Calculated properties

* ErAuCu4 (F-43m), (001) plane strained biaxially by +2.4%: HSE06 total magnetic moment per atom 0.6 μB/atom